Computed values

Ni3InC (space group Pm-3m), no spin; r²SCAN; calculated density: 8.90 g/cm³; atomisation energy per atom: 4.84 eV/atom; total density of states (TDOS) at EF: 0.42 per eV per atom
monoclinic NiP2 (nickel phosphide) (space group No. 14); r²SCAN; calculated density: 4.94 g/cm³; formation energy ΔEcp relative to the most competing phases: 7 meV/atom; atomisation energy per atom: 4.24 eV/atom; total density of states (TDOS) at EF: 0.06 per eV per atom [expt.: NiP2 (phase not stated): density = 4.7 g/cm³ (synthesised at 65 kbar)]
tetragonal LaRu2As2 (lanthanum ruthenium arsenide) (space group No. 139); r²SCAN; calculated density: 8.55 g/cm³; formation energy ΔEcp relative to the most competing phases: 8 meV/atom; atomisation energy per atom: 5.32 eV/atom; total density of states (TDOS) at EF: 0.47 per eV per atom
BaHf(BO3)2 (space group R-3m); PBE; calculated density: 5.37 g/cm³; formation energy ΔEcp relative to the most competing phases: 12 meV/atom; atomisation energy per atom: 6.90 eV/atom
orthorhombic Ca-Pd-Al compound CaPdAl2 (space group No. 63); r²SCAN; calculated density: 4.16 g/cm³; formation energy ΔEcp relative to the most competing phases: -20 meV/atom; atomisation energy per atom: 4.05 eV/atom; total density of states (TDOS) at EF: 0.39 per eV per atom
orthorhombic CsPd2AuSe4 (cesium palladium gold selenide) (space group No. 65); r2SCAN+rVV10; calculated density: 5.92 g/cm³; formation energy ΔEcp relative to the most competing phases: 49 meV/atom; atomisation energy per atom: 3.55 eV/atom
LiYVO4 (space group P4/nmm); r2SCAN+U; calculated density: 4.35 g/cm³; formation energy ΔEcp relative to the most competing phases: 110 meV/atom
monoclinic AgMn2FeO6 (silver manganese iron oxide) (space group No. 12); r2SCAN+U; calculated density: 4.76 g/cm³
LaAuSn (space group F-43m), no spin; PBE; calculated density: 8.81 g/cm³; atomisation energy per atom: 4.35 eV/atom
cubic Fe-Al compound Fe7Al (space group No. 229); PBE; calculated density: 7.37 g/cm³; formation energy ΔEcp relative to the most competing phases: 15 meV/atom; atomisation energy per atom: 4.81 eV/atom; total density of states (TDOS) at EF: 0.94 per eV per atom
Fe2O3 (space group Cm); PBE+U; calculated density: 4.61 g/cm³ [expt.: Fe2O3 (haematite (α), R-3c): density = 5.3 g/cm³]
Re4B5 (space group P63/mmc); r²SCAN; calculated density: 14.63 g/cm³; formation energy ΔEcp relative to the most competing phases: 25 meV/atom; atomisation energy per atom: 7.16 eV/atom; total density of states (TDOS) at EF: 0.23 per eV per atom
CaBr2 (space group C2/c); r²SCAN; calculated density: 3.12 g/cm³; formation energy ΔEcp relative to the most competing phases: 15 meV/atom; atomisation energy per atom: 3.88 eV/atom [expt.: CaBr2 (Pnnm): density = 3.35 g/cm³ (298 K), cohesive energy = 259.9 kcal/mol, or 3.757 eV per atom]
trigonal K2LiAs3Te3O18 (space group No. 150); r2SCAN+rVV10; calculated density: 4.48 g/cm³; formation energy ΔEcp relative to the most competing phases: 21 meV/atom; atomisation energy per atom: 4.08 eV/atom
hexagonal ZrCo3B2 (zirconium cobalt boride) (space group No. 191); r²SCAN; calculated density: 7.90 g/cm³; formation energy ΔEcp relative to the most competing phases: 57 meV/atom; atomisation energy per atom: 5.85 eV/atom; total density of states (TDOS) at EF: 0.45 per eV per atom
K4O(O2) (space group C2/m); r²SCAN; calculated density: 2.41 g/cm³; formation energy ΔEcp relative to the most competing phases: 9 meV/atom; atomisation energy per atom: 2.87 eV/atom
cubic Cs2TlGaF6 (cesium thallium gallium fluoride) (space group No. 225); r2SCAN+rVV10; calculated density: 5.77 g/cm³; formation energy ΔEcp relative to the most competing phases: -32 meV/atom
tetragonal AgMn4O8 (silver manganese oxide) (space group No. 87); r²SCAN; calculated density: 5.67 g/cm³; atomisation energy per atom: 4.80 eV/atom; total density of states (TDOS) at EF: 0.32 per eV per atom
Sm7Hg6Si2 (space group I4/mmm); r²SCAN; calculated density: 9.70 g/cm³; formation energy ΔEcp relative to the most competing phases: 155 meV/atom; total density of states (TDOS) at EF: 0.68 per eV per atom
trigonal TlBiTe2 (thallium bismuth telluride) (space group No. 164); r2SCAN+rVV10; calculated density: 7.86 g/cm³; formation energy ΔEcp relative to the most competing phases: 24 meV/atom; atomisation energy per atom: 2.80 eV/atom [expt.: TlBiTe2 (R-3m): density = 8.15 g/cm³ (X-ray density)]
TlAg3S2 (space group P-3m1); PBE; calculated density: 5.79 g/cm³; formation energy ΔEcp relative to the most competing phases: 22 meV/atom; atomisation energy per atom: 2.76 eV/atom
orthorhombic SrBC2Cl (space group No. 40); r²SCAN; calculated density: 3.09 g/cm³; formation energy ΔEcp relative to the most competing phases: -29 meV/atom; atomisation energy per atom: 5.98 eV/atom
rhombohedral MgTiN2 (magnesium titanium nitride) (space group No. 166); r2SCAN+rVV10; calculated density: 4.28 g/cm³; formation energy ΔEcp relative to the most competing phases: -126 meV/atom; atomisation energy per atom: 5.71 eV/atom
monoclinic TlBiO2 (thallium bismuth oxide) (space group No. 11); PBEsol; calculated density: 9.10 g/cm³